GGA-PBEsol predicts that K5Li3O4 (P-43m) (remark: doubtful: the cell and its end members may not have kept one structure) has an energy of mixing from Li2O and K2O in the Fm-3m structure of 307.5 meV/atom.